Calculated properties

rev-vdW-DF2 gives the ML HfSe2/ML In2Te3 vdW heterostructure (In2Te3 in the polar α-In2Se3 phase) (30°-twisted 2×2-on-√3×√3 heterostructure, misfit strain in the polar layer, its octahedral side in contact, its dipole directed away from HfSe2) (remark: not checked against measurements; sensitive to the choice of valence shells) an interlayer binding energy of 15.07 meV/Å² and an interlayer spacing between the facing atomic planes of 3.390 Å.

LDA gives WS2, 6 layers, stacking sequence AbA/BcB/CaC/AbA/BcB/AbA (stacking sequence read from the bottom up, capital letters denote anions) (remark: not checked against measurements; the LDA lacks long-range dispersion) an interlayer binding energy (per interface) of 12.10 meV/Å².

optB86b-vdW gives a bilayer of PtSSe (S-Pt-Se from the bottom) on PtSSe (Se-Pt-S from the bottom) sliding from AcB CaB to AcB AbC stacking (sites lettered from the bottom, anions in capitals) (remark: not checked against measurements; sensitive to the choice of valence shells) an interlayer binding energy of 24.83 meV/Å², a sliding barrier of 28.64 meV per unit cell, a sliding barrier per area of 2.517 meV/Å² and a peak interlayer shear stress of 609 MPa.